DFT results

| formula | symmetry | case | functional | remark | result | experiment |
|---|---|---|---|---|---|---|
| Zr4MoIr3 | I4/mmm | - | MVS | - | average DOS within approximately ±0.2 eV of the Fermi level 0.418 states/eV per atom | - |
| YPt2P2 | P4/nmm | - | rMS-RPBEl | - | atomic volume 17.0 Å³/atom | - |
| In2GaSe2S | #156 | pressure: 1 GPa | HSE06+D3 | - | m_e* 0.15 m₀ | - |
| AgCN | #160 | under biaxial strain of +0.5% in the (11-20) plane | HSE06+D3 | - | lattice constant a 6.332 angstrom; length of lattice vector c 5.264 angstrom; density ρ 3.668 g cm⁻³; mean nearest-neighbor separation 1.452 angstrom; distance from carbon to the closest atom in its first coordination shell 1.160 angstrom; longest C bond length in the first coordination shell 1.160 angstrom | unstrained AgCN (R3m): density 3.95 g/cm³ (given as specific gravity); unstrained AgCN (trigonal, R3m): a = 6.005, c = 5.257 Å |
| ErSb2O4Cl | P4/mmm | - | TASK | - | total magnetic moment per atom 0.38 μB/atom | - |
| LaAuZn2Si | #44 | - | SCAN | - | calculated band gap 0.00 eV | - |
| SnBr2I2 | C2/c | at 2 GPa | DFT (LDA) | doubtful | m_e* 1.35 m₀ | - |
| Fe4S5 | #63 | - | DFT-HSE06 | doubtful: the result may owe much to the strain of another method's geometry | total magnetic moment per atom 0.85 μB/atom | - |
| LaNiNb2O7F | #123 | - | DFT-r2SCAN | - | total magnetic moment per atom 0.17 μB/atom | - |
| Fe4Ir2GaSn | P-4m2 | on the lattice of Fe4Ir2GaGe | PET-OMat-S (machine-learned potential) | - | K_0 204 GPa | - |
| SrPb2Hf3O9 | #65 | - | BEEF-vdW | - | calculated smallest direct gap 3.238 eV | - |
| HfSiC2 | #160 | [0001] axis strained uniaxially by +0.75% | DFT-r2SCAN | - | strong-absorption edge at α = 10 × 10⁴ cm⁻¹ 2.021 eV; R at 589 nm 34.94 %; RI at 589 nm 3.800; Im(ñ) at 589 nm 0.569; RI at 193 nm 2.704; Im(ñ) at 193 nm 1.942 | - |
| La8Cu2Ag | C2/m | -2.4% biaxial strain in the (010) plane | MS-B86bl | - | average DOS within approximately ±0.4 eV of the Fermi level 1.041 states/eV per atom | - |
| H2Ca2O3 | P-3m1 | -1.6% uniaxial strain along [11-20] | HSE06+BSE | - | median photon energy hν for optical transitions 9.035 eV | - |
| CaCuAuSn2 | #2 | - | DFT-PBEsol | - | atomic volume 22.3 Å³/atom | - |
| TbMnSb2 | #129 | - | PET-OMat-S (machine-learned potential) | - | lowest zone-centre optic mode frequency (negative when imaginary) 56.22 cm^-1 | - |